{"compound": "YSc₂InN₄", "space_group": "I4̄m2", "method": "HSEsol", "computed minimum direct band gap [eV]": 1.774}
{"compound": "SnSi₇", "space_group": "P4̄3m", "system": "+0.5% uniaxial strain along [110]", "method": "PET-OMat-S (machine-learned potential)", "remark": "without LO-TO splitting", "highest phonon wavenumber at q = 0 (without LO–TO splitting) [1/cm]": 474}
{"compound": "Ga₅AlN₆", "space_group": "Cm", "system": "-2.4% biaxial strain in the (001) plane", "method": "GGA-PBEsol", "average volume per atom [Å³/atom]": 11}
{"compound": "Ti₃MoSi₄", "space_group": "Pmmm", "method": "GGA-PBEsol", "formation energy per atom [eV per atom]": -0.5}